{"formula": "a-InGaZnO₄", "case": "O atom (bonded to 2 In and 1 Zn; 3.62 Å from the defect) at an O vacancy holding two H (charge +2; as one H on metal and a hydroxyl; the missing O was bonded to 2 In and 1 Zn; nearest metals In at 2.0 Å, In at 2.3 Å, Zn at 2.7 Å, Ga at 3.4 Å and Ga at 3.6 Å)", "xc": "HSE06 on r2SCAN geometries", "remark": "such values missed their lab check; a learned potential made the glass; the structure isn't a minimum in HSE06", "¹⁷O QCC (C_Q) [MHz]": 5.86}